Calculated properties

| Crystal | Symmetry | Case | Theory | Remark | Result |
|---|---|---|---|---|---|
| tantalum nitride (TaN) | P-6m2 | Pd atom occupying a Ta lattice site (Pd_Ta), rich limits set by the pure elements or spontaneous vacancies, ignoring other compounds | optB86b-vdW on r2SCAN geometries | not checked against measurements | defect formation energy of dissolved Pd, Ta-rich chemical potentials, bulk Pd reference 3.93 eV; defect formation energy of dissolved Pd, N-rich chemical potentials, bulk Pd reference 1.27 eV |
| Br-doped InGaZnO4 (R3m, 1.56% of O sites, 7.7×10²⁰ cm⁻³) | - | crystal with Ga and Zn in separate layers, periodic array of neutral dopants, site beside 1 Ga and 3 Zn, at the undoped r2SCAN lattice, no spin-orbit coupling | r²SCAN | not checked against measurements | dopant scattering strength for electrons 1.09 eV from the band edge at scattering vector 0.60 Å⁻¹, as rms matrix element times cell volume 4 eV Å³ |
| cyclo-C(CH2CH3)(SiI)CHCHCHCH adsorbed on the Co/Si-terminated CoSi2(110) surface | - | - | RPBE//rev-vdW-DF2 | the same calculation in rev-vdW-DF2 missed its lab check | ΔE_form (ref. CH4(g), SiH4(g), HI(g), H2(g)) 7.39 eV |
| tetragonal rutile tin dioxide | - | Os atom occupying a Sn lattice site (Os_Sn), net spin 0 μB at charge +2 and 1 μB at charge +1, in a metastable form at charge +1 | r2SCAN + one-dimensional multiphonon theory with HSE06 coupling | other routes probably dominate; such values missed their lab check badly, and real capture can be far faster | hole-capture cross section of the +1 charge state at 300 K, direct multiphonon process 1.1e-23 cm² |
| amorphous InGaO_x (In/Ga = 2/1) | - | 18 non-hydroxyl O atoms (those within 4 Å of the defect) at an O vacancy holding two H (charge +2; as one H on metal and a hydroxyl; the missing O was bonded to 4 In; nearest metals In at 2.1 Å, In at 2.2 Å, In at 2.5 Å, In at 2.6 Å and Ga at 3.6 Å) | r²SCAN | not checked against measurements; a learned potential made the glass; without the cell's charged background, about 0.2 eV higher per unit of positive charge | mean initial-state ΔE_B(O 1s) relative to the same atoms with no defect 0.16 eV |
| a free-standing (001) film of 6 cation layers cut from monoclinic (P21/c) HfO2 | - | 2×1 cell, bare, doped with 1 Mg for Hf and 1 O vacancy per 53 Å² cell, dopants in the second cation layer | LDA on r2SCAN+rVV10 geometries | the same calculation in r2SCAN+rVV10 missed its lab check | E_seg, energy with the dopant at the segregated site minus that with it at the film center -1.080 eV per Mg |
| OH-terminated α-cristobalite SiO2(101) with 4.9 OH nm⁻² as single silanols | - | reaction O-H* + GaCl3 → O-GaCl2* + HCl (first ligand exchange), 1.63 nm² cell | transition-state theory on HSE06-D3(BJ)//r2SCAN+rVV10 | r2SCAN+rVV10 missed its lab check on barriers | lg(r/s⁻¹) per vacant site for reaction from the gas phase at 400 °C and 1 Torr 4.2; lg(k/s⁻¹) for passage over the barrier from the adsorbed state at 100 °C 2.3; lg(k/s⁻¹) for passage over the barrier from the adsorbed state at 200 °C 4.4; lg(k/s⁻¹) for passage over the barrier from the adsorbed state at 300 °C 5.8; lg(k/s⁻¹) for passage over the barrier from the adsorbed state at 400 °C 6.8 |
| WCl6/HCOOH process for W, WCl6(g) + 3 HCOOH(g) → W(s) + 3 CO2(g) + 6 HCl(g) | - | - | CCSD(T) with measured sublimation enthalpies | - | ΔH_298K for the reaction -0.57 eV |
| HfO2 | Pca21 | Ti on Hf's site next to interstitial O, charge -1, spin 1/2, about C1 symmetry, nucleus: O with 2 Hf at 2.02 to 2.10 Å and 1 Ti at 2.14 Å, 4.0 Å from the atom with the most spin | DD-PBE0 on HSE06 geometries | this charge is never the stable one; the electron may be partly the host's own | isotropic part of the ¹⁷O hyperfine tensor -5.72 MHz; uniaxial hyperfine constant b of the oxygen-17 nucleus (A∥ = a + 2b) -6.17 MHz; oxygen-17 quadrupole coupling constant (QCC) 2.50 MHz; Voronoi spin population of the atom 0.034 electrons |
| interstitial H near the interface of HfO2 on GaN(0001) | - | 2.4 Å into the GaN from interface 2, the N face, (000-1), of GaN against HfO2, bonded to 1 N at charge +1, bonded to 3 Ga at charge -1 | HSE | one site in one model; one charge is only metastable; its depth differs with its charge; this method missed its lab check | ε(+1/0) − E_VBM, GaN 5.54 eV; CTL (+1/0) depth below the GaN CBM -2.33 eV; (+1/0) charge transition level above the VBM of amorphous HfO2 6.20 eV; CTL (+1/0) depth below the a-HfO2 CBM -0.65 eV; ε(+1/-1) − E_VBM, GaN 3.51 eV; CTL (+1/-1) depth below the GaN CBM -0.29 eV |
| the aqueous cleavage of the Si-Ge bond of Si(OH)-Ge at a corner of a ten-atom cage cut from silicon and capped with H, as on a (111) face, with Si elsewhere (a cluster model of SiGe) by HF | - | 3 further explicit waters, etchant at 1 mol/L, associative path | ωB97M-V/C-PCM//B3LYP-D4 | this method missed its lab check; rough, as its top isn't a saddle; ωB97M-V's barriers for Ge and SiGe are far above those from measured etch rates | activation free energy at 25 °C (largest rise from the reactants or any earlier minimum) 74.9 kJ/mol; log10 of the Eyring rate constant per bond (s⁻¹) at 25 °C and 1 M etchant -0.3 |
| Ta-site Pt in amorphous Ru37Ta37N26 | - | mean over sites | r²SCAN | not checked against measurements; a learned potential made the glass; only 2 sites gave a value | substitution energy relative to bulk Pt and bulk Ta 1.87 eV |
| Ce-doped zinc-blende Zn0.67Mg0.33O (2.08% of cation sites) with 2.08% compensating cation vacancies | - | stress-free, one quasi-random Zn30Mg16CeO48 cell | LDA | not checked against measurements | energy above the wurtzite phase 26.6 meV per formula unit |
| orthorhombic Hf0.5Zr0.5O2 between TiN(111) electrodes | - | Ti atom (bonded to 5 N at 2.05 to 2.16 Å and 1 O at 2.18 Å; bonded to the added O; 2.4 Å into the electrode from the electrode's outer plane that the polarization points towards) at O on N's site (1.2 Å into the electrode from the electrode's outer plane that the polarization points towards) in a stack | r²SCAN | one small model of the interface; the stack's own moments are left out | Bader charge on Ti in the ground state 1.84 e |
| GeH3NH2 + NH3 → GeH2(NH2)2 + H2 (gas-phase protonolysis) | - | - | transition-state theory with Eckart tunneling on PBE0-D3(BJ)//ωB97X-D3(BJ) | the same calculation in ωB97M-V missed its lab check on rates | log₁₀ of the rate coefficient in cm³ molecule⁻¹ s⁻¹ at 100 °C in the high-pressure limit -36.7; log₁₀ of the rate coefficient in cm³ molecule⁻¹ s⁻¹ at 200 °C in the high-pressure limit -31.9; log₁₀ of the rate coefficient in cm³ molecule⁻¹ s⁻¹ at 300 °C in the high-pressure limit -28.7; log₁₀ of the rate coefficient in cm³ molecule⁻¹ s⁻¹ at 400 °C in the high-pressure limit -26.4 |
| initially clean Mo(110) with 7.2 H atoms added per nm² | - | recoil ejection of Mo from the surface, kick along the outward normal to the Mo atom, which has 10 Mo-Mo and 2 Mo-H bonds to the surface and lies 1.11 Å below the highest atom, 0.84 nm² cell at 0 K | r2SCAN+rVV10 on r2SCAN geometries | the same calculation in r2SCAN missed its lab check on differences between elements' cohesive energies | single-point removal energy of neutral Mo with no geometry optimization 7.99 eV |